Br2F4GeRb2 (I4/mmm) was studied in PBEsol, where its single-crystal elastic constant C13 equals 10.26 GPa, its single-crystal elastic constant C33 equals 21.55 GPa, its single-crystal elastic constant C44 equals 3.10 GPa, its ν_VRH equals 0.355, its polycrystalline longitudinal sound velocity equals 2.474 km/s and its transverse elastic wave velocity in the polycrystal equals 1.174 km/s.

BiGa2Nb4Rh4Sb (I-4) was studied in HSEsol, where its single-crystal elastic constant C13 equals 143.5 GPa, its single-crystal elastic constant C33 equals 272.3 GPa, its single-crystal elastic constant C44 equals 83.76 GPa, its ν_VRH equals 0.321, its polycrystalline longitudinal sound velocity equals 5.511 km/s and its transverse elastic wave velocity in the polycrystal equals 2.828 km/s.

Within PBEsol, CuGaSe4Si (I-4) is found to have a single-crystal elastic constant C13 of 37.50 GPa, a single-crystal elastic constant C33 of 67.08 GPa, a single-crystal elastic constant C44 of 38.67 GPa, a ν_VRH of 0.254, a polycrystalline longitudinal sound velocity of 3.962 km/s and a transverse elastic wave velocity in the polycrystal of 2.275 km/s.

Within PBEsol, Li2MgTiSe4 (I-4) is found to have a single-crystal elastic constant C13 of 29.04 GPa, a single-crystal elastic constant C33 of 41.59 GPa, a single-crystal elastic constant C44 of 12.33 GPa, a ν_VRH of 0.365, a polycrystalline longitudinal sound velocity of 3.659 km/s and a transverse elastic wave velocity in the polycrystal of 1.685 km/s.

BN2Na2Rb (I4/mmm) was studied in PBEsol, where its single-crystal elastic constant C13 equals 33.21 GPa, its single-crystal elastic constant C33 equals 67.35 GPa, its single-crystal elastic constant C44 equals 7.94 GPa, its ν_VRH equals 0.341, its polycrystalline longitudinal sound velocity equals 4.700 km/s and its transverse elastic wave velocity in the polycrystal equals 2.307 km/s.

Ca2Cl2Te (P-3m1) was studied in LDA, where its single-crystal elastic constant C13 equals 42.87 GPa, its single-crystal elastic constant C33 equals 64.43 GPa, its single-crystal elastic constant C44 equals 36.07 GPa, its ν_VRH equals 0.315, its polycrystalline longitudinal sound velocity equals 4.668 km/s and its transverse elastic wave velocity in the polycrystal equals 2.426 km/s.

BeCdZn2S4 (R3m) was studied in PBEsol, where its single-crystal elastic constant C13 equals 48.50 GPa, its single-crystal elastic constant C33 equals 156.0 GPa, its single-crystal elastic constant C44 equals 25.84 GPa, its ν_VRH equals 0.321, its polycrystalline longitudinal sound velocity equals 5.307 km/s and its transverse elastic wave velocity in the polycrystal equals 2.723 km/s.

Within PBEsol, AlLaAg2 (R-3m) is found to have a single-crystal elastic constant C13 of 61.58 GPa, a single-crystal elastic constant C33 of 60.93 GPa, a single-crystal elastic constant C44 of 31.01 GPa, a ν_VRH of 0.341, a polycrystalline longitudinal sound velocity of 3.747 km/s and a transverse elastic wave velocity in the polycrystal of 1.841 km/s.